Task: estimate the r²SCAN result for monoclinic Cr$_{2}$S$_{3}$ (P2$_{1}$/m).
Answer: theoretical band gap 1.00 eV
In experiments on Cr2S3 (phase not stated), the band gap is 0.9 eV (n-type).

Q: What does r2SCAN+SOC give for tetragonal BaPbBr$_{2}$F$_{2}$ (P4mm)?
A: The r2SCAN gap with the coupling is 3.22 eV.

Task: estimate the r2SCAN+rVV10 result for orthorhombic K$_{2}$SrInAs$_{2}$ (Pmc2$_{1}$).
Answer: states at the Fermi level per eV per atom of its element (Sr 4d) 0.13, states at the Fermi level per eV per atom of its element (In 5s) 0.18, states at the Fermi level per eV per atom of its element (In 5p) 0.25, states at the Fermi level per eV per atom of its element (As 4s) 0.018 and states at the Fermi level per eV per atom of its element (As 4p) 0.24

Task: estimate the r²SCAN result for rhombohedral Sc$_{2}$In$_{2}$S (R$\bar{3}$m).
Answer: nearest neighbours (Sc–S) 2.53 Å and nearest neighbours (In–In) 2.82 Å

Q: What does r²SCAN give for orthorhombic BaCuVS$_{3}$ (Cmcm)?
A: The electrons per atom (filled shells, Ba 5p) is 6.0, the band centre from the Fermi level (filled shells, Ba 5p) is -13.17 eV, the electrons per atom (filled shells, Cu 3d) is 9.6, the band centre from the Fermi level (filled shells, Cu 3d) is -2.61 eV, the electrons per atom (filled shells, V 3d) is 3.6 and the band centre from the Fermi level (filled shells, V 3d) is -1.96 eV.

Task: estimate the r2SCAN+rVV10 result for monoclinic GaSAt (P2$_{1}$/c).
Answer: theoretical least direct gap 1.85 eV, theoretical band gap with spin-orbit coupling 1.28 eV and theoretical least direct gap with spin-orbit coupling 1.28 eV

Task: estimate the r2SCAN+U shifted to the HSE06 gap result for CoRh2TiO6 (R3).
Answer: onset of direct absorption at 1 per μm 2.89 eV, theoretical onset above band gap 0.11 eV, onset of direct absorption at 10 per μm 2.96 eV, direct absorption at 589 nm 0.00 per μm and efficiency of an ideal solar cell 0.5 μm thick by direct absorption 5.6 %

Q: What does r²SCAN give for Y2AgGa3 (P3m1)?
A: The absorption of a small sphere in water (400 to 700 nm) is 13 μm²/μm³ and the absorption of a small sphere in water (700 to 1350 nm) is 3.6 μm²/μm³.